Simulation summary

1. C (interstitial) at the MoSi₂(110)∥SiC(111) coincidence interface (tetragonal MoSi₂, Si-terminated 3C-SiC), solute coverage 1 atom per 0.71 nm², 4:9 coincidence cell, 0.1° rotation, SiC strained -2% and -2.3%: r²SCAN (remark: not checked against measurements; an idealized interface, with no sites tried inside the SiC) ground-state-site segregation energy from an interstitial site in bulk MoSi₂ (negative if energetically favourable) -4.80 eV
2. interstitial F at the (211) twin boundary in C11b MoSi2, one solute atom per 0.85 nm²: r²SCAN (remark: not checked against measurements) ground-state-site segregation energy from an interstitial site in bulk MoSi₂ (negative if energetically favourable) -3.06 eV
3. interstitial B at the coincidence interface of tetragonal MoSi₂(110) with Ti-terminated TiN(111), solute coverage 1 atom per 0.71 nm², 4:9 coincidence cell, 0.1° rotation, TiN strained 0.9% and 0.6%: r²SCAN (remark: not checked against measurements; an idealized interface, with no sites tried inside the TiN) ground-state-site segregation energy from an interstitial site in bulk MoSi₂ (negative if energetically favourable) -1.91 eV
4. O interstitial at the coincidence interface between tetragonal MoSi₂(110) and Ta-terminated TaN(0001) (WC structure), lowest-energy interstitial site, 1 solute per 0.71 nm², 4:9 surface-cell coincidence, twist 0.1°, TaN strain 2.8% and 2.5%: r²SCAN (remark: not checked against measurements; an idealized interface, with no sites tried inside the TaN) ΔE_seg (bulk interstitial reference in MoSi₂, negative = segregation favored) -4.41 eV
5. interstitial B at the metastable form of the coincidence interface of tetragonal MoSi2(110) with O-terminated α-quartz SiO2(0001), solute coverage 1 atom per 1.59 nm², 9:7 coincidence cell, 19° rotation, SiO₂ strained 4.4% and 4%: RPBE (remark: not checked against measurements; an idealized interface, with no sites tried inside the SiO2; the partner has distorted; the clean interface may be only metastable) ground-state-site segregation energy from an interstitial site in bulk MoSi₂ (negative if energetically favourable) -2.15 eV
6. interstitial B at the coincidence interface of tetragonal MoSi2(110) with β-Si3N4(0001), one solute atom per 0.53 nm², matched at 3:1 surface cells, rotated by 29.9°, Si3N4 strained by 3.1% and 2.8%: r²SCAN (remark: not checked against measurements; an idealized interface, with no sites tried inside the Si3N4) ground-state-site segregation energy from an interstitial site in bulk MoSi₂ (negative if energetically favourable) -3.33 eV
7. interstitial C at the coincidence interface of tetragonal MoSi2(110) with N-terminated wurtzite AlN(000-1), most stable interstitial site, one solute atom per 0.71 nm², matched at 4:9 surface cells, rotated by 0.1°, AlN strained by -2.8% and -3.1%: r²SCAN (remark: not checked against measurements; an idealized interface, with no sites tried inside the AlN) ΔE_seg (bulk interstitial reference in MoSi₂, negative = segregation favored) -3.69 eV
8. interstitial O at the coincidence interface of tetragonal MoSi2(110) with Ti(0001), interfacial solute density of one atom per 0.71 nm², 4:9 surface cells in coincidence at 0.1°, titanium layer strained by 2.8% and 2.5%: RPBE (remark: not checked against measurements; an idealized interface, with no sites tried inside the Ti) ground-state-site segregation energy from an interstitial site in bulk MoSi₂ (negative if energetically favourable) -5.48 eV
9. interstitial N at the coincidence interface of tetragonal MoSi2(110) with bcc Ta(110), interfacial solute density of one atom per 1.06 nm², 3:7 surface cells in coincidence at 24.7°, tantalum layer strained by 1.4% and -3.1%: GGA-PBEsol (remark: not checked against measurements; an idealized interface, with no sites tried inside the Ta) ground-state-site segregation energy from an interstitial site in bulk MoSi₂ (negative if energetically favourable) -5.03 eV